Simulation summary

a ZnSiAs2(110)/BaHI(001) stack was studied in r2SCAN+rVV10 with HSE06 band edges, where its band offset VBM(ZnSiAs2) − VBM(BaHI) equals 0.745 eV and its band offset CBM(ZnSiAs2) − CBM(BaHI) equals -1.05 eV.
Within r2SCAN+rVV10, Ni3Se2(10-11)/MgSb2O6(100) is found to have a shortest interatomic distance across the interface of 1.89 angstrom and an interface dipole of -1.78 eV.
Ag3PS4(010)/MgGeO3(11-1) was studied in r2SCAN+rVV10, where its W_sep equals 0.642 J/m², its shortest interatomic distance across the interface equals 2.19 angstrom and its interface dipole equals -1.47 eV.
Within r2SCAN+rVV10, CuAu(101)/Ta-terminated Ta2N(0001) (ε-Fe2N structure) is found to have a W_sep of 4.17 J/m², an adhesion energy Wad (capped at twice the metal's surface energy) of 2.81 J/m², a contact angle θ of 0 ° and a vertical distance across the interface of 2.14 angstrom.
α-W(110)/In(110), coincidence cell 2 was studied in r2SCAN+rVV10, where its W_sep equals 2.79 J/m², its shortest interatomic distance across the interface equals 2.87 angstrom and its ΔΦ (W relative to In) equals 0.717 eV.
a GaPO4(10-12)/BaGeF6(01-12) stack was studied in r2SCAN+rVV10 with HSE06 band edges, where its band offset VBM(GaPO4) − VBM(BaGeF6) equals 0.801 eV and its band offset CBM(GaPO4) − CBM(BaGeF6) equals -1.04 eV.
Within r²SCAN, USc5C5 [C2/m] is found to have an average volume per atom of 15 Å³ per atom.
Within r2SCAN with HSE06 band edges, a W/AlGaSb2(001) Schottky junction (remark: this method failed a lab check: a barrier's change between two contacts on one III–V crystal; this method failed a lab check: a barrier's change between two nitrides or other such compounds on Si or Ge) is found to have an n-type Schottky barrier height of 0.596 eV and a p-type Schottky barrier height of 0.252 eV.
TaAs2(20-1)/Ba2ZrS4(001) was studied in r2SCAN+rVV10 (remark: this method failed a lab check: work of separation), where its W_sep equals 0.698 J/m².
a WS2(0001)/SrMg2Bi2(0001) stack was studied in r2SCAN+rVV10 with HSE06 band edges, where its band offset VBM(WS2) − VBM(SrMg2Bi2) equals -1.66 eV and its band offset CBM(WS2) − CBM(SrMg2Bi2) equals -0.723 eV.
Within r²SCAN, MgNb on amorphous Al2O3 (remark: a learned potential made the glass; this method failed a lab check: effective work function on HfO₂) is found to have an effective work function of 3.36 eV.
Pd3Sn(111)/KAlF4(102) was studied in r2SCAN+rVV10 (remark: this method failed a lab check: work of separation), where its W_sep equals 0.272 J/m².
Mo(110)/LiTa3O8(110), coincidence cell 2 was studied in r2SCAN+rVV10, where its shortest interatomic distance across the interface equals 2.07 angstrom and its interface dipole equals -1.17 eV.
Within r2SCAN+rVV10, Al(111)/BaAgSb(0001) is found to have a shortest interatomic distance across the interface of 3.35 angstrom and an interface dipole of 2.54 eV.
YB6(111)/YPO4(110) was studied in r2SCAN+rVV10, where its shortest interatomic distance across the interface equals 1.66 angstrom and its interface dipole equals 0.576 eV.
monoclinic MoO2(010)/CuAl2(110) was studied in r2SCAN+rVV10, where its W_sep equals 2.49 J/m², its shortest interatomic distance across the interface equals 1.81 angstrom and its ΔΦ (MoO2 relative to CuAl2) equals 1.63 eV.
Within r²SCAN, monoclinic GaCdCuS3 [Cm] is found to have a formation energy from the elements of -0.7 eV per atom.
NbSe2(0001)/ZnV2O6(201) was studied in r2SCAN+rVV10, where its shortest interatomic distance across the interface equals 2.95 angstrom and its interface dipole equals -0.405 eV.
Within r2SCAN+rVV10, HoN(100)/Cu3NbSe4(100) is found to have a shortest interatomic distance across the interface of 1.86 angstrom.
a HfO2(010) (Pbca)/SrCaSi(001) stack was studied in r2SCAN+rVV10 with HSE06 band edges, where its band offset VBM(HfO2) − VBM(SrCaSi) equals -4.29 eV and its band offset CBM(HfO2) − CBM(SrCaSi) equals 0.879 eV.
Within r2SCAN+rVV10, MgI2(0001)/La2O2Te(101) is found to have a W_sep of 0.282 J/m², a shortest interatomic distance across the interface of 3.43 angstrom and an interface dipole of 0.114 eV.
Within r2SCAN+rVV10, AlB2-type YSi2(10-11)/HoS(100) is found to have a W_sep of 1.25 J/m², a shortest interatomic distance across the interface of 2.81 angstrom and a ΔΦ (YSi2 relative to HoS) of 1.62 eV.
Ti3AlN(100)/cubic GeTe(100) was studied in r2SCAN+rVV10 (remark: this method failed a lab check: work of separation), where its W_sep equals 1.56 J/m².
Cd(0001)/ZnF2(110) (rutile structure) was studied in r2SCAN+rVV10 (remark: this method failed a lab check: a work of adhesion's change between two substrates), where its W_sep equals 0.580 J/m², its adhesion energy Wad (capped at twice the metal's surface energy) equals 0.585 J/m² and its contact angle θ equals 74.2 °.